{"compound": "α-cristobalite SiO2(101) at a hydroxyl coverage of 4.9 nm⁻² (one OH per silanol Si)", "system": "reaction O-Ta(OEt)4* + H2O → O-Ta(OH)(OEt)3* + EtOH (co-reactant's ligand exchange; following O-H* + Ta(OEt)5 → O-Ta(OEt)4* + EtOH; the grafted Ta is bonded to one O and one OH of the surface), cell area 1.63 nm²", "method": "r2SCAN+rVV10", "final-state Ta–O bond length (new bond) [Å]": 1.98, "final-state H–O bond length (new bond) [Å]": 1.00}